Calculated properties

crystal  case  method  remark  result
a-HfO₂ with a surface OH coverage of 6.7 per nm²  trimethylindium adsorbed on a full inhibitor layer of butanethiol (bound by BuSH + OH* → C4H9S* + H2O; 3.3 per nm²), 1.19 nm² cell  transition-state theory on optB88-vdW//r2SCAN+rVV10  not checked against measurements; one patch of a glass that a learned potential made; with estimated vibrations  Arrhenius E_des for intact molecular desorption at 250 °C 0.96 eV; log10[k_des,mol (s⁻¹)] at 150 °C 7.6; log10[k_des,mol (s⁻¹)] at 250 °C 9.8; log10[k_des,mol (s⁻¹)] at 350 °C 11.2
a-SiO₂ with a surface OH coverage of 4.1 per nm²  reaction O-H* + GaCl3 → O-GaCl2* + HCl at a full inhibitor layer of (dimethylamino)trimethylsilane (bound by SiMe3(NMe2) + H* → SiC3H9* + C2H7N; 2.8 per nm²), less one molecule per cell,, 1.45 nm² cell, gas at 10 Pa  transition-state theory on optB88-vdW//r2SCAN+rVV10  not checked against measurements; one patch of a glass that a learned potential made; the slab has a lower form; with estimated vibrations  k_B T² d ln k/dT for the reaction from the adsorbed state at 250 °C 0.82 eV; log10 of the first-order rate constant for reaction of the adsorbed species, in s⁻¹, at 250 °C 5.2; log10 of the rate constant of the reverse reaction in s⁻¹ at 250 °C 9.2; Arrhenius activation energy of the gaseous product's desorption step, 250 °C 0.41 eV; log10[k_des(product) (s⁻¹)] at 250 °C 11.6; base-10 logarithm of the reactive sticking coefficient, 250 °C -2.3
amorphous Si₃N₄ with 4.3 × 10¹⁴ F/cm² and 4.3 × 10¹⁴ NH/cm²  (1-ethyl-1,4-cyclohexadiene)(ethylbenzene)ruthenium adsorbed, 1.16 nm² cell  rev-vdW-DF2//r2SCAN+rVV10  not checked against measurements; crowded by its periodic images; one patch of a glass that a learned potential made; the slab has a lower form  molecular E_ads, negative for exothermic adsorption -0.84 eV
Si0.5Ge0.5(100), with OH on each dimer's Si and H on its Ge, on alternate sides of the row  reaction Ge-H* + Ru(EtCp)2 → Ge-Ru(EtCp)* + EtCpH (Ru(EtCp)2 = bis(ethylcyclopentadienyl)ruthenium), 1.22 nm² cell  r2SCAN+rVV10  this method missed its lab check on barriers; a lower path may exist; crowded by its periodic images; one random arrangement of the alloy  activation barrier from the adsorbed state 2.10 eV; ΔE‡ relative to the separated reactants 1.10 eV
bare Cu(111)  reaction [C6H5N]H* + Al(iBu)3 → [C6H5N]Al(iBu)2* + isobutane (Al(iBu)3 = triisobutylaluminium) at a full inhibitor layer of aniline (bound by aniline → C6H6N* + ½ H2; 5.4 per nm²), less one molecule per cell,, 1.48 nm² cell, gas at 10 Pa  transition-state theory on r2SCAN+rVV10  not checked against measurements; a lower path may exist; from a constrained structure, not a true saddle; the final products' energy is unknown; with estimated vibrations  common logarithm of the net per-site reaction rate in s⁻¹ at 150 °C, competition from other reactions ignored -30.1; common logarithm of the net per-site reaction rate in s⁻¹ at 250 °C, competition from other reactions ignored -24.8; common logarithm of the net per-site reaction rate in s⁻¹ at 350 °C, competition from other reactions ignored -21.2
amorphous Al2O3 with 7.2 OH per nm²  reaction WF6 → WF5* + F* at a full inhibitor layer of bis(dimethylamino)dimethylsilane (bound by SiMe2(NMe2)2 + H* → SiC4H12N* + C2H7N; 1.8 per nm²), 1.11 nm² cell, gas at 10 Pa  transition-state theory on r2SCAN+rVV10  not checked against measurements; from a constrained structure, not a true saddle; one patch of a glass that a learned potential made; other bonds change too; the slab has a lower form; the top may be a constrained point on the way into the layer; with estimated vibrations  k_B T² d ln k/dT for the reaction from the adsorbed state at 400 °C 0.13 eV; base-10 logarithm of the Arrhenius A factor for reaction from the adsorbed precursor state in s⁻¹ at 400 °C 10.6; log10 of the first-order rate constant for reaction of the adsorbed species, in s⁻¹, at 400 °C 9.6; base-10 logarithm of the reactive sticking coefficient, 400 °C -4.1
clean TiN(100) surface  reaction Si2Cl6 → SiCl3* + SiCl3*, 1.16 nm² cell, gas at 10 Pa  transition-state theory on rev-vdW-DF2//r2SCAN+rVV10  this method missed its lab check on sticking probabilities; the adsorbed molecule has a nearly broken bond; the product can fall back, so it assumes a further step that takes 1 s  common logarithm of the net per-site reaction rate in s⁻¹ at 450 °C, competition from other reactions ignored 0.2
0.50 ML O/W(110) in the (2×1) phase (3-fold hollow sites)  reaction [C6H6N]* + HfCl4 → Cl* + [C6H6N]HfCl3* at a full inhibitor layer of aniline (bound by aniline → C6H6N* + ½ H2; 3.5 per nm²), less one molecule per cell,, 1.70 nm² cell, gas at 10 Pa  transition-state theory on r2SCAN+rVV10  not checked against measurements; from a constrained structure, not a true saddle; other bonds change too; the product can fall back, so it assumes a further step that takes 1 s; with estimated vibrations  common logarithm of the net per-site reaction rate in s⁻¹ at 150 °C, competition from other reactions ignored 4.2; common logarithm of the net per-site reaction rate in s⁻¹ at 250 °C, competition from other reactions ignored 3.7; common logarithm of the net per-site reaction rate in s⁻¹ at 350 °C, competition from other reactions ignored 1.2